NiFe (space group Imma) by RPBE (remark: doubtful: it includes the strain energy of another functional's geometry) => heat of formation 0.0 eV per atom
monoclinic AlB3N4 (space group C2/m) by LAK (remark: doubtful: it includes the strain energy of another functional's geometry) => heat of formation -1.0 eV per atom
ScGaN2 (space group C2/m) by vdW-DF (remark: doubtful: it includes the strain energy of another functional's geometry) => heat of formation -1.1 eV per atom
TaSi3C2Ge2 (space group P3m1) by GGA-PBEsol => heat of formation 0.3 eV per atom
rhombohedral RbAgBrI (space group R3m) by MACE-MPA-0 (machine-learned potential) => heat of formation -1.0 eV per atom
tetragonal BaSnO2Se (space group P4/mmm) by r2SCAN+D3(BJ) => heat of formation -1.7 eV per atom
TiSi3O8 (space group R-3m), R3m order with 12% unlike pairs by GGA-PBE => heat of formation -2.6 eV per atom
L21 TmAu2In by GGA-PBEsol => heat of formation -0.7 eV per atom
monoclinic MnFe2CoB2 (space group Cm) by GGA-PBEsol => heat of formation -0.4 eV per atom
monoclinic HfNb (space group P2_1/m) by PET-OMat-S (machine-learned potential) => heat of formation 0.1 eV per atom
HfWGa6 (space group C2/m) by SevenNet-l3i5 (machine-learned potential) => heat of formation -0.1 eV per atom
Nb2WMoSi8 (space group Cmm2) by PET-OMAD-S (machine-learned potential) => heat of formation -0.5 eV per atom
tetragonal Pt6ZnSi (space group P4/mmm) by MACE-MPA-0 (machine-learned potential) => heat of formation -0.4 eV per atom
orthorhombic Sr3HfZr2O9 (space group Cmmm) by r²SCAN => heat of formation -3.6 eV per atom
rhombohedral ErTlSe2 (space group R-3m) by PET-OMat-S (machine-learned potential) => heat of formation -1.4 eV per atom
rhombohedral CaAl2ZrO6 (space group R32) by GGA-PBEsol (remark: doubtful: it includes the strain energy of another functional's geometry) => heat of formation -3.1 eV per atom
monoclinic SnSi5C6 (space group Cm) by GGA-PBEsol => heat of formation 0.0 eV per atom
orthorhombic TiNb (space group Pmmn) by PET-MAD-S 1.6 (machine-learned potential) => heat of formation 0.1 eV per atom
trigonal Cs3As5O9 (space group P31m) by r²SCAN => heat of formation -1.5 eV per atom
cubic BaCaTi2O6 (space group Fm-3m) by r²SCAN => heat of formation -3.4 eV per atom
monoclinic ZrSnGe3SiN8 (space group Pm) by optB88-vdW => heat of formation -0.4 eV per atom
full-Heusler Li2NaSb by LDA => heat of formation -0.6 eV per atom
orthorhombic Pb2ZrSiO6 (space group Amm2) by GGA-PBE => heat of formation -2.3 eV per atom
tetragonal KBiHf2Se6 (space group P4/mmm) by MACE-MPA-0 (machine-learned potential) => heat of formation -0.9 eV per atom